| Compound | Symmetry | Method | Long-wavelength refractive index | ε<sub>inf</sub> | n(589 nm) | Birefringence Δn at long wavelengths | Birefringence at 589 nm | V-number |
|---|---|---|---|---|---|---|---|---|
| RbTbO2 | R-3m | r2SCAN shifted to the HSE06 gap | 1.84 | 3.37 | 1.86 | 0.067 | 0.071 | 41 |